Compound & Symmetry & System & Method & Result & expt. \\
\hline
Al2NiO4 & Cm & - & hybrid DFT (HSE06) & calculated Eg 4.21 eV & Al2NiO4 (spinel, Fd-3m): optical gap = 3.34 eV (ceramic, 298 K, direct-transition plot, UV-Vis absorption) \\
MgCN2 & R-3m & - & DFT (r2SCAN) & stiffness coefficient c11 156 GPa; stiffness coefficient c12 46.0 GPa; stiffness coefficient c13 58.7 GPa; stiffness coefficient c33 402 GPa; stiffness coefficient c44 5.5 GPa; stiffness coefficient c14 -4.4 GPa & - \\
K3Bi2P3O12 & C2/c & - & DFT (r2SCAN) & shortest P–O bond length 1.53 Å; shortest Bi–O bond length 2.25 Å; shortest K–O bond length 2.65 Å & - \\
FrCrF6 & C2/m & - & r²SCAN+U & electron effective mass at 4° from [101] 15 m0; electron m* (∥ b) 33 m0; electron effective mass at 21° from [10−1] 37 m0 & - \\
Eu5Sn3H & I4/mcm & 119Sn Mössbauer spectrum & DFT (r2SCAN) & mean isomer shift δ with respect to CaSnO3 or SnO2 1.87 mm/s & - \\
Ga3Ni2Y & Cmcm & - & DFT (r2SCAN) & Re εr at 633 nm wavelength 0.89; ε2 at 633 nm 16 & - \\
RhNb3C & Cmcm & - & DFT (r2SCAN) & Bader partial charge averaged over Nb sites 1.19 e; Bader partial charge averaged over Rh sites -1.61 e; Bader partial charge averaged over C sites -1.95 e & - \\
1T-CrSe2 & - & - & r²SCAN+rVV10 & volume-specific absorption cross-section σ_abs/V of a small sphere in H₂O (400–700 nm) 15 μm²/μm³; volume-specific absorption cross-section σ_abs/V of a small sphere in H₂O (700–1350 nm) 12 μm²/μm³ & - \\
NiMg3Ca & Cmmm & - & DFT (r2SCAN) & imaginary part of the interband dielectric function at 3 eV 6.0; imaginary part of the interband dielectric function at 5 eV 2.4 & - \\
Li2Fr2SiO4 & P-1 & - & DFT (r2SCAN) & number of electrons in occupied 3p states per Si atom 0.9; barycentre of the filled part of the Si 3p band referenced to the valence band edge Ev -3.27 eV; number of electrons in occupied 2p states per O atom 5.3; barycentre of the filled part of the O 2p band referenced to the valence band edge Ev -1.77 eV & - \\
NiSiAsP2 & Cm & - & DFT (r2SCAN) & absorptive part ε2 of the interband dielectric function averaged from 800 to 2500 nm 15 & - \\
Tl4KI5 & Immm & - & r²SCAN+rVV10 & electron m* (∥ b) 0.34 m0; electron effective mass along a 0.38 m0; electron m* (∥ c) 1.3 m0 & - \\